Task: estimate the B2GP-PLYP-D3(BJ)//ωB97X-D3(BJ) result for the process e⁻ + SnCl2(NH3) → SnCl2⁻ + NH3 (DEA, gas phase) (remark: not checked against measurements).
Answer: thermochemical threshold at 0 K -0.67 eV

Task: estimate the hybrid DFT (HSE06) result for the N-N pair (N_{O}–N_{O}) in wurtzite zinc oxide (minimum-energy configuration at every charge state) (remark: not checked against measurements).
Answer: lowest eigenvalue of the elastic dipole tensor in charge state +2, with the Fermi level at the VBM (positive for lattice expansion) 10.8 eV, intermediate principal value of the elastic dipole tensor (positive = expansive) for charge state +2, Fermi level at the VBM 13.7 eV and highest principal component of the elastic dipole tensor, P_max (charge state +2, Fermi level at the valence band maximum, positive for expansion of the host) 14.6 eV

Task: estimate the PBEsol on HSE06 geometries result for a Zn antisite on the In site (Zn_{In}) in monoclinic IGZO in P2/m, monoclinic (Ga and Zn ordered in rows, charge 0, spin 1/2, on the In site with 6 O at a mean 2.19 Å, about C2h symmetry, nucleus: In with 6 O at 2.16 to 2.23 Å, 2.18 Å from the atom with the most spin, mean of 2 alike) (remark: the isotropic part lacks core polarization).
Answer: indium-115 isotropic HFC constant -44.1 MHz and axial component of the ¹¹⁵In hyperfine tensor, (A∥ − a_iso)/2 0.54 MHz

Q: What does a mean-field microkinetic model on rev-vdW-DF2 (worse than guessing on published processes) give for thermal atomic layer deposition of IrAl on the Al/Ir-terminated IrAl(110) surface with Ir(CH2CHCH2)3 followed by Al(N(CH3)2)3 and finally H2 (doses: 10 Pa for 2 s then 100 Pa for 10 s then 100 Pa for 10 s, with 5 s purges) (remark: this model missed its lab check; the model has no sink for the precursor's carbon, so any that stays limits growth; the precursor may go on decomposing, so the real window may end far lower; the film may be impure)?
A: The T_low of the atomic layer deposition window, scanned from 50 to 400 °C is 275 °C.